scalar-relativistic r²SCAN predicts that an isolated pair of neutral Zn and Br atoms (lowest electronic state found, spin-unrestricted) has a ⟨S²⟩ at 1.2 Å of 0.75, a ⟨S²⟩ at 1.3 Å of 0.75, a ⟨S²⟩ at 1.4 Å of 0.75, a ⟨S²⟩ at 1.5 Å of 0.75, a ⟨S²⟩ at 1.6 Å of 0.75 and a ⟨S²⟩ at 1.8 Å of 0.75.

one-shot HSE06 on r²SCAN+rVV10 orbitals and geometries gives a free-standing (112) film of 8 cation layers cut from tetragonal (P42/nmc) HfO2 (indexed on a 3.6 × 3.6 × 5.2 Å cell, with 1 HCl taken up on each face per 36 Å² cell) (remark: not checked against measurements) an E_rel of the parent crystal (reference: bulk monoclinic P21/c) of 155.5 meV per cation.

r2SCAN meta-GGA predicts that a H interstitial defect neighboring a H interstitial defect in magnesium oxide (charge state 0) (remark: such values missed their lab check, which had only other elements; the frozen core may make Mg's shifts 10 to 20% too large) has an initial-state Mg 2p BE shift vs. the perfect crystal (avg. of 3 atoms, 1.9 Å from defect center) of 0.42 eV, an initial-state ΔBE(Mg 2p) vs. defect-free crystal (single atom at r = 2.6 Å from defect center) of 0.18 eV and an initial-state Mg 2p BE shift vs. the perfect crystal (avg. of 3 atoms, 2.9 Å from defect center) of -0.22 eV.

one-shot HSE06 on r²SCAN+rVV10 orbitals and geometries gives a free-standing (0001) film of 6 cation layers cut from layered hexagonal (P63/mmc) GaN (pristine surface, indexed using lattice parameters 3.3, 3.3 and 4.7 Å) (remark: not checked against measurements) a surface formation energy (mean of both faces) of 0.32 J m⁻², an E_rel (ref. bulk WZ, P63mc) of 557.8 meV per cation and an energy of the crystal that it was cut from relative to the bulk wurtzite (P63mc) phase of 494.8 meV per cation.

ωB97M-V//PBE0-D3(BJ) gives the gas-phase reaction Pt(vtms)(CO)3 → Pt(CO)3 + SiMe3(vinyl) (vtms: vinyltrimethylsilane) (remark: not checked against measurements) a BDE_298 of 38.3 kJ/mol, a free energy change ΔG for the reaction at 298 K, 1 bar of -13 kJ/mol, a free energy change ΔG for the reaction at 500 K, 1 bar of -51 kJ/mol and a free energy change ΔG for the reaction at 700 K, 1 bar of -88 kJ/mol.

r2SCAN meta-GGA gives a Ga atom (bonded to 4 O; 2.38 Å from the defect) at interstitial H (charge -1; as a hydroxyl; nearest metals Ga at 2.4 Å, In at 2.6 Å, Ga at 2.6 Å, In at 3.0 Å and Zn at 3.1 Å) in amorphous mixed oxide of indium, gallium and zinc in the atomic proportions 2:3:1 (remark: such values missed their lab check; a learned potential made the glass; metals trap two of the electrons, and in HSE06 such forms are almost never as stable as charge +1) a ⁷¹Ga quadrupole coupling constant (C_Q) of 21.4 MHz and an EFG tensor asymmetry of 0.88.

PBE0-D3(BJ)//ωB97X-D3(BJ) gives the gas-phase electron-impact dissociative ionization CoHCl + e⁻ → H⁺ + CoCl + 2e⁻ (remark: not checked against measurements) a minimum energy thermochemically required for the reaction at 0 K of 16.29 eV.

r2SCAN meta-GGA predicts that Si on the Sn site in rutile tin dioxide [#136] (electrically neutral) has a Si off-centering distance d_off of 0.00 Å.

RPBE-D3//r²SCAN+rVV10 gives NH3 adsorbed on fluorinated bixbyite In2O3(111) with 3.4 bridging F per nm² (undissociated, 0.56 molecules/nm²) (remark: not checked against measurements) an adsorption energy E_ads (negative = exothermic) of -1.05 eV.

RPBE//r²SCAN+rVV10 predicts that the reaction SiH4(g) + H* → SiH3* + H2(g) (exchange with a surface group; the molecule's H atom bonds to the surface group's H atom, and the rest of the molecule stays on the surface) at a surface P atom on H-terminated GaP(001)-(2×2) (1 H atom per dimer, A_cell = 1.18 nm²) (remark: not checked against measurements) has an adsorption energy before reaction, E(adsorbed) − E(separated) of 0.17 eV, a ΔE_rxn from the separated reactants to the separated products of 0.57 eV, a reaction energy ΔE, separated reactants → adsorbed products (before desorption) of 0.56 eV and an energy needed to release the adsorbed product into the gas phase of 0.01 eV.

PBE0-D3(BJ)//ωB97X-D3(BJ) predicts that gaseous Sb(vinyl) (name: vinylantimony) (remark: not checked against measurements) has a vertical IE of 7.88 eV, a first adiabatic ionization energy of 7.85 eV, a vertical electron affinity of 1.11 eV, an adiabatic electron affinity EA_ad of 1.17 eV and a negative-ion vertical detachment energy of 1.17 eV.

binary-encounter-Bethe (BEB) theory on Hartree-Fock orbitals with an ωB97M-V threshold predicts that gaseous SnF3Br (name: bromotrifluorotin) (remark: not checked against measurements) has a total electron-impact ionization cross section at the peak of 8.78 Å² and an incident electron energy at maximum ionization cross section of 90 eV.

r²SCAN+rVV10 predicts that the reaction Si-H* + Ti(OiPr)4 → Si-Ti(OiPr)3* + iPrOH (ligand exchange on a hydrogen-ended surface) on H:Si0.5Ge0.5(100)-2×1 (two H per dimer, one on each atom) (lateral cell area of 1.22 nm²) (remark: not checked against measurements; one random arrangement of the alloy) has an overall energy barrier including desorption (largest rise from any state to a later one) of 1.25 eV.

r²SCAN+rVV10 gives a reconstruction of the F-bearing fluorinated (-111) facet of m-ZrO2, after HF adsorption (4.5 molecules nm⁻²) (A = 1.33 nm² per surface cell) (remark: a rebuilt layer, which a real surface needn't reach; from a provisional projection) a baseline mean ICOHP per surviving O–Zr back bond, prior to modification, surface O that goes on to bond 1 added H of -4.64 eV and a mean ICOHP per intact O–Zr back bond in the modified surface, surface O carrying 1 added H of -4.26 eV.

B2GP-PLYP-D3(BJ)//ωB97X-D3(BJ) predicts that gaseous Rh(CO)(PF3)⁺ (singlet, cation of: carbonyl(trifluorophosphine)rhodium) has a singlet–triplet electronic energy gap (E_T − E_S) of 0.42 eV.

PBE0-D3(BJ)/SMD//B3LYP-D4 gives the reaction HF + Sn(OH)3(OGa(OH)2(H2O)) → GaF(OH)2(H2O) + Sn(OH)4 in aqueous solution (1 M undissociated species in pure water, implicit solvent only) (remark: checked against only a few measurements; the continuum hydrates HF too weakly) a reaction Gibbs energy Δ_rG at 25 °C of -39.5 kJ/mol.

TASK gives a Ga dangling bond (backed by three N) with added H near the interface of Al2O3 on Al0.25Ga0.75N(0001) (0.8 Å inside Al0.25Ga0.75N from interface 1, Al2O3/Al0.25Ga0.75N on the (0001) Ga face) (remark: one site in one model; one charge is only metastable; a lower structure may be missing; the passivant doesn't stay bonded at the defect; the defect moves or rebonds away from this site; the same calculation in HSE06 missed its lab check) a (+1/0) charge transition level above the VBM of Al0.25Ga0.75N of -0.01 eV.

r²SCAN with semicore states gives an O atom (bonded to 2 In, 1 Ga and 1 Zn at 1.89 to 2.29 Å) in amorphous In-Ga-Zn oxide (In:Ga:Zn = 3:1:1) (defect-free, quenched sample 4) (remark: such values missed their lab check; a learned potential made the glass) a ¹⁷O quadrupole coupling constant (C_Q) of 2.45 MHz.

r²SCAN on r²SCAN+rVV10 geometries predicts that a surface Si atom (bonded to 3 N, and to Cl of the adsorbate; 0.4 Å below the adsorbate-free surface's top heavy atom) beside intact adsorbed SiCl4 on clean (0001) surface of β-Si3N4 (at a coverage of 0.67/nm²) (remark: the surface is metastable, as it has a lower form; at best metastable, as a reacted form is lower) has a Bader charge on Si in the ground state of 3.02 e and a q_Bader(Si) with the core hole (hole charge included) of 2.81 e.

transition-state theory on ωB97M(2)//PBE0-D3(BJ) gives the gas-phase reaction Ca(OEt)2 → Ca(OH)(OEt) + C2H4 (remark: not checked against measurements) a log10 of the high-pressure-limit rate constant in s⁻¹ at 200 °C of -16.1, a log10 of the high-pressure-limit rate constant in s⁻¹ at 300 °C of -11.0 and a log10 of the high-pressure-limit rate constant in s⁻¹ at 400 °C of -7.3.

transition-state theory on r²SCAN+rVV10 gives one NH3 molecule in amorphous silicon oxyfluoride (SiOF) whose F atomic fraction is 7% (represented by Si36F8O68) (one amorphous cell, at its Si8O8 ring bottleneck, nearest atom 2.28 Å from the center in the gas-free matrix, minimum penetrant–matrix distance H–O 2.07 Å) (remark: not checked against measurements; the glass is a bond-switching model; may hold only below about 10^5 Pa; uncertain by an order of magnitude or more; a real film may be far more permeable) a decimal logarithm of the permeability P (mol m⁻¹ s⁻¹ Pa⁻¹) of that simulation cell in the dilute-gas limit at 25 °C of -18.2.

rev-vdW-DF2 gives a supported Mo_6 cluster on bare α-Al2O3(0001) (putative global minimum, unreacted with the surface) (remark: the same calculation in r2SCAN+rVV10 missed its lab check; the program warned about an electronic state) an energy to remove one atom from the cluster as an isolated adatom of 3.66 eV.

transition-state theory on rev-vdW-DF2 on r²SCAN+rVV10 geometries gives one He atom in amorphous Al2SiO5 (remark: not checked against measurements; a learned potential made the glass; uncertain by an order of magnitude or more; a real film may be far more permeable) a log10 of the permeability coefficient in mol/(m·s·Pa) at infinite dilution and 25 °C, median over 5 simulation cells of -30.9, a log10 of the permeability coefficient in mol/(m·s·Pa) at infinite dilution and 200 °C, median over 5 simulation cells of -24.4, a log10 of the permeability coefficient in mol/(m·s·Pa) at infinite dilution and 400 °C, median over 5 simulation cells of -21.1 and a log10 of the permeability coefficient in mol/(m·s·Pa) at infinite dilution and 900 °C, median over 5 simulation cells of -17.8.

r²SCAN-D4//ωB97X-D3(BJ) predicts that the reactant complex of the gas-phase reaction Si(CH3)3(NHSi(CH3)3) + SiH3OH → Si(CH3)3(OSiH3) + Si(CH3)3(NH2) (singlet; second reactant: a molecular model of a lone silanol, in its smallest model; surface modeled: silica) (remark: not checked against measurements) has an enthalpy minus the summed enthalpies of the isolated reactants, all at 298 K of -31.3 kJ/mol.